## MgScAlO4 in R3m
SevenNet-l3i5 (machine-learned potential) results
atomic volume: 11.1 Å³/atom

## HfSc3N4 in Pm-3m, +3% uniaxial strain along [001]
revPBE results
density of states within about 0.2 eV of the Fermi energy: 0.152 states/eV per atom
energy relative to the unstrained structure: 10.33 meV per atom
uniaxial stress (tension positive): 9.319 GPa

## NbMoS3Se in P3m1
PBE+D3(BJ) results
E_f: -1.01 eV atom⁻¹

## NbSSe in P3m1, +0.8% equibiaxial strain in (0001)
PBE+D3(BJ) results
energy relative to the unstrained structure: 1.374 meV per atom
⟨σ_∥⟩ (tension positive): 1.718 GPa

## Pb3F5I in Cmc2_1, under +3.6% shear between [010] and [100]
HSE06@PBE results
calculated minimum direct energy gap: 4.299 eV

## Pd3Co3Si2Ge in Pm, +2.25% shear strain between [001] and [010]
PBEsol results
nearest-neighbor distance averaged over all atoms: 2.301 Å
min. Si–1NN distance: 2.198 Å
d_max from Si to its first coordination shell: 2.742 Å

## Ag3Sb in Pmmn, +1% equibiaxial strain in (010)
PBEsol results
calculated energy band gap: 0.00 eV
observed: unstrained Ag3Sb (phase not stated): band gap 0 eV (metallic, no gap)

## Ba2TiSnO6 in Fm-3m
GW (G0W0@PBE) results
calculated energy band gap: 4.73 eV